{"compound": "Si(111), with one H on each top Si atom", "system": "etch step (*Si)GeI3 + HF(g) → *SiH + GeI3F(g) (HF breaking the last Ge-Si back bond), 1.15 nm² cell", "method": "r2SCAN+rVV10", "length of the new Si-H bond in the product [Å]": 1.50}